| compound | system | theory | remark | result |
|---|---|---|---|---|
| bare (100) face of TiN | MoOCl4 adsorbed on a full inhibitor layer of aniline (bound by aniline → C6H6N* + ½ H2; 4.5 per nm²), less one molecule per cell,, 1.78 nm² cell | rev-vdW-DF2//r2SCAN+rVV10 | not checked against measurements | molecular adsorption energy (negative if bound) -3.58 eV |
| the Hf vacancy on Si-terminated FeB-type HfSi(110) | top atoms shifted to the lowest form found in the cut's own cell | RPBE | not checked against measurements; uses lower magnetic states in which it wasn't relaxed | effective formation energy, measured from the perfectly stoichiometric bulk crystal at 300 °C 0.40 eV |
| a-Si:H supercell of composition H12Si108 (hydrogen atomic fraction 10%) | reaction Si-H + H2O → Si-OH + H2 of one molecule with one Si-H bond, at one 1.49 Å bond picked as typical, with the attacked Si bonded to H at 1.49, H at 1.49, Si at 2.30 and Si at 2.30 Å, and the leaving H to 1 Si, with the molecule beside it, before it reacts | r2SCAN+rVV10 | a learned potential made the glass | net atomic charge on the attacked Si (Bader) 1.36 e; net atomic charge of the leaving H from Bader analysis -0.65 e; QTAIM charge of the molecule's O atom -1.29 e; AIM charge on the hydrogen atom being transferred 0.62 e |
| gas-phase dissociative ionization e⁻ + SbH2(NEtMe) → SbH2⁺ + NEtMe + 2 e⁻ | - | B2GP-PLYP-D3(BJ)//ωB97X-D3(BJ) | not checked against measurements | reaction threshold energy from thermochemistry at 0 K 10.64 eV |
| bare Ru(0001) | ordered monolayer of the carboxylic acid C9H18O2 (R-COOH → RCOO* + ½ H2, R = octyl), 4.54 molecules per nm², 2 per cell | rev-vdW-DF2 | this kind of calculation missed its lab check; such tilts were far too large | avg. tail tilt vs. surface normal 40 degrees |
| bare (100) face of MgO | Cl atom (bonded to Si, and to Mg of the surface; one of 2 alike) of intact adsorbed SiH2Cl2, coverage 0.71 per nm² | PBEsol ΔSCF on r2SCAN+rVV10 geometries | not checked against measurements; a bond of the surface opens | ΔEB(Cl 2p3/2) relative to Si-bonded Cl in SiH2Cl2 gas -3.39 eV |
| gaseous MoSF2 | name: difluorosulfidomolybdenum | ωB97X-D3(BJ) | - | harmonic wavenumber of normal mode 1 of 6 in order of increasing frequency 120 cm-1; harmonic wavenumber of normal mode 2 of 6 in order of increasing frequency 148 cm-1; harmonic wavenumber of normal mode 3 of 6 in order of increasing frequency 172 cm-1; harmonic wavenumber of normal mode 4 of 6 in order of increasing frequency 599 cm-1; harmonic wavenumber of normal mode 5 of 6 in order of increasing frequency 672 cm-1; harmonic wavenumber of normal mode 6 of 6 in order of increasing frequency 677 cm-1 |
| amorphous phase of In-Ga-Zn-O with 2:1:2 cation stoichiometry | O atom (bonded to 2 In and 1 Zn; 3.64 Å from the defect) at an O vacancy holding two H (charge 0; as two H on metals; the missing O was bonded to 3 In and 1 Ga; nearest metals Ga at 1.9 Å, In at 2.3 Å, In at 2.6 Å, In at 2.6 Å and Ga at 3.3 Å) | HSE06 on r2SCAN geometries | such values missed their lab check; a learned potential made the glass | C_Q (e²qQ/h) of ¹⁷O 5.64 MHz |
| surface reaction HCOOH_ads → COOH_ads + H_ads on single-crystal Ir(211) | - | non-spin-polarized r2SCAN+rVV10//rev-vdW-DF2 | the same calculation in rev-vdW-DF2 missed its lab check; these minima needn't be the lowest | forward barrier height from the neighbouring reactant-side minimum to the transition state 0.012 eV; barrier of the reverse reaction from the nearest minimum on the product side of the transition state 1.182 eV |
| amorphous Al2O3 with 7.2 OH per nm² | MoO2Cl2 adsorbed on a full inhibitor layer of (diethylamino)trimethylsilane (bound by SiMe3(NEt2) + H* → SiC3H9* + C4H11N; 2.7 per nm²), less one molecule per cell,, 1.11 nm² cell, gas at 10 Pa | transition-state theory on HSE06-D3(BJ)//r2SCAN+rVV10 | not checked against measurements; one patch of a glass that a learned potential made; the slab has a lower form; with estimated vibrations | log10 of the equilibrium fractional coverage by the intact molecule at 400 °C, ignoring reactions -4.3 |
| a free-standing (111) film of 3 cation layers cut from rhombohedral (R3) HfO2 | indexed on a 5.1 × 5.1 × 5.1 Å cell, bare, faces named by its polarization as cut | one-shot HSE06 on r2SCAN+rVV10 orbitals and geometries | not checked against measurements; the film left that phase as it relaxed, and what it became depends on the search; the k-mesh can miss a band edge | ionization potential E_vac − E_VBM at the positively polarized surface 7.96 eV; IE of the P⁻ face 7.96 eV; electron affinity χ of the positively poled surface 1.88 eV; EA of the negatively polarized surface 1.88 eV; calculated band gap (counting any surface states) 6.1 eV |
| amorphous In-Ga oxide (In:Ga = 1:1) | In atom (neighbours O at 2.04, 2.05, 2.10 and 2.28 Å; nearest metal Ga at 3.07 Å; 2.33 Å from the defect) at an O vacancy holding one H (charge 0; as H on metal; the missing O was bonded to 3 In and 1 Ga; nearest metals In at 1.6 Å, Ga at 2.2 Å, In at 2.3 Å, In at 3.3 Å and Ga at 3.6 Å) | HSE06 on r2SCAN geometries | a learned potential made the glass; this form is never the stable one in HSE06 | s-orbital spin population in the atom's PAW sphere 0.029 electrons; p component of the local spin magnetization in the PAW sphere 0.035 electrons; on-site d spin population (PAW sphere) 0.014 electrons |
| amorphous phase of ZrSiO4 | reaction Zr-O + H2O → Zr-OH + H-O of one molecule with one Zr-O bond, at one 2.07 Å bond picked for a low transition state, with the attacked Zr bonded to 5 O, and the leaving O to 3 Zr at angles of 99° and 155° to the bond, in the product | r2SCAN+rVV10 | a learned potential made the glass; other bonds change too; the attacked bond doesn't fully break | net atomic charge on the attacked Zr (Bader) 2.70 e; net atomic charge of the leaving O from Bader analysis -1.33 e; QTAIM charge of the molecule's O atom -1.35 e; AIM charge on the hydrogen atom being transferred 0.63 e |
| F⁻ production by DEA to gas-phase CF2Br2 with CFBr2 as the neutral fragment | - | PBE0-D3(BJ)//ωB97X-D3(BJ) | not checked against measurements | reaction threshold energy from thermochemistry at 0 K 1.47 eV |
| missing oxygen atom in amorphous In-Ga-Zn oxide with In, Ga and Zn in the atomic ratio 2:3:1 | 174-atom sample no. 5 | DD-PBE0 + transition-state theory with r2SCAN prefactors | a learned potential made the glass; not checked against measurements | log10 D (cm²/s) at 100 °C, EF at the CBM, with trapping in charge state 0 -23.5; log10 D (cm²/s) at 200 °C, EF at the CBM, with trapping in charge state 0 -18.8; log10 D (cm²/s) at 300 °C, EF at the CBM, with trapping in charge state 0 -15.7; log10 D (cm²/s) at 400 °C, EF at the CBM, with trapping in charge state 0 -13.6 |
| clean (010)-oriented NiSi surface (Pnma convention, b shorter than a and c) | C atom (bonded to 3 H and C; one of 2 alike) of intact adsorbed iPrOH, coverage 0.89 per nm² | r2SCAN+rVV10 | the thin slab distorts; the surface is metastable, as it has a lower form | bond length d(C-H) 1.09 Å; C–C bond length 1.51 Å; vertical position with respect to the top non-H surface atom prior to adsorption 3.4 Å |